Calculated properties

| compound | case | functional | remark | stable charge state q at EF = EV (4H-SiC) [e] | equilibrium charge state at EF = EC in 4H-SiC [e] |
|---|---|---|---|---|---|
| vacancy on the C site near the SiO2-on-4H-SiC(11-20) interface | 0.7 Å into the 4H-SiC from interface 1, at a site bonded to 4 Si | TASK | one site in one model; shallow levels aren't counted; the defect moves or rebonds away from this site; includes a wider rearrangement of the stack | 2 | -2 |